[r²SCAN] NaPdF3 [Pnma]: density = 4.72 g/cm³, energy above competing phases = 4 meV/atom, cohesive energy = 3.62 eV/atom